DFT results

ωB97M-V/SMD//B3LYP-D4 predicts that Si–N bond scission by aqueous HF/HCl in the SiN_x model cluster Si(NHSiH3)2(OH)-NHSiH3 (with 3 extra water molecules treated explicitly, 1 mol L⁻¹ preassembled etchant, via an associative pathway) (remark: this method missed its lab check) has a second-intermediate free energy referenced to the free reactants (adduct, 25 °C) of -13.8 kJ mol⁻¹ and a Gibbs free energy of the third intermediate (adduct) relative to the separated reactants at 25 °C of -38.8 kJ mol⁻¹. LC-ωPBE-D3(BJ)/SMD//B3LYP-D4 gives the aqueous cleavage of the Si-N bond of Si(NH2)2(OH)-NH2 (a cluster model of silicon nitride) by acid hydrolysis with H3O⁺ (3 further explicit waters, etchant at 1 mol/L, associative path) (remark: this method missed its lab check) a second-intermediate free energy referenced to the free reactants (adduct, 25 °C) of -3.8 kJ mol⁻¹, a Gibbs free energy of the third intermediate (adduct) relative to the separated reactants at 25 °C of -85.7 kJ mol⁻¹ and a TS4 Gibbs energy ΔG referenced to the separate reactants at 25 °C (Si–N bond rupture) of -47.0 kJ mol⁻¹. ωB97M-V/C-PCM//B3LYP-D4 predicts that the aqueous cleavage of the Hf-O bond of Hf(OH)3-OTi(OH)3 (a cluster model of doped or mixed HfO2) by HF (3 further explicit waters, etchant at 1 mol/L, a path on which the metal first binds the new group) (remark: this method missed its lab check; includes the metal's uptake of water; the metal may hold too few waters; forms with a further bridge, which can be much lower, were left out) has a G(INT2) − G(separated reactants) at 25 °C (bond intact, new non-aqua ligand on the metal) of -109.1 kJ mol⁻¹.